* chalcopyrite AgInS2 (I-42d): DFT (r2SCAN) density 4.84 g/cm³, energy above competing phases -32 meV/atom, cohesive energy 3.36 eV/atom [experiment: density 4.97 g/cm³ (chalcopyrite)]
* Mg4Sb2O9 (P-3c1): DFT (r2SCAN) density 5.00 g/cm³, energy above competing phases -12 meV/atom, cohesive energy 4.86 eV/atom
* TiV (P21/m, #11): DFT (r2SCAN) density 5.17 g/cm³, energy above competing phases 50 meV/atom, cohesive energy 4.64 eV/atom, states at Fermi level 1.07 per eV per atom
* wolframite-type nickel molybdate (P2/c, #13): r2SCAN+U density 5.70 g/cm³, energy above competing phases -65 meV/atom
* NdO8RbW2 (C2/c, #15): DFT (r2SCAN) density 7.16 g/cm³, energy above competing phases -34 meV/atom
* InPt2Te3 (P-3m1, #164): r2SCAN+rVV10 density 9.91 g/cm³, energy above competing phases 1 meV/atom, cohesive energy 4.22 eV/atom, states at Fermi level 0.26 per eV per atom
* CdMg14Sn (P-6m2, #187): DFT (r2SCAN) density 2.66 g/cm³, energy above competing phases 33 meV/atom, cohesive energy 1.80 eV/atom, states at Fermi level 0.38 per eV per atom
* Y5P4Se (Immm): DFT (r2SCAN) density 4.66 g/cm³, energy above competing phases 4 meV/atom, cohesive energy 5.65 eV/atom, states at Fermi level 0.18 per eV per atom
* CaMo4Na3O16Tb (P-1, #2): DFT (r2SCAN) density 4.02 g/cm³, energy above competing phases 6 meV/atom
* LaMg2Bi2 (P-3m1): r2SCAN+rVV10 density 6.60 g/cm³, energy above competing phases 43 meV/atom, cohesive energy 3.23 eV/atom, states at Fermi level 0.50 per eV per atom
* Na4CuTeO6 (P2/c): DFT (r2SCAN) density 4.50 g/cm³, energy above competing phases 19 meV/atom, cohesive energy 3.84 eV/atom
* Ag2PdPt3S8 (P2/m): r2SCAN+rVV10 density 7.22 g/cm³, energy above competing phases 21 meV/atom, cohesive energy 4.17 eV/atom
* Li2Zn3Ge6O16 (P21): DFT (r2SCAN) density 5.43 g/cm³, energy above competing phases 5 meV/atom, cohesive energy 4.70 eV/atom
* Al3Si2Sr3 (Cmcm, #63): DFT (r2SCAN) density 3.10 g/cm³, energy above competing phases 45 meV/atom, cohesive energy 3.59 eV/atom, states at Fermi level 0.35 per eV per atom
* CdGaInTe4 (I-4, #82): DFT (r2SCAN) density 5.58 g/cm³, cohesive energy 2.69 eV/atom
* rutile-type silica: DFT (r2SCAN) density 4.27 g/cm³, energy above competing phases 143 meV/atom, cohesive energy 6.33 eV/atom [experiment: density 4.28 g/cm³ (stishovite, 298 K, crystallographic), cohesive energy 1809.7 kJ/mol (stishovite, 298 K, enthalpy of atomisation from thermochemical data)]